{"formula": "Sr4Pt2Cu6PbAs7", "sg": "Cm", "case": "far pair", "xc": "r²SCAN", "density of states within about 0.4 eV of the Fermi level [states/eV per atom]": 0.356}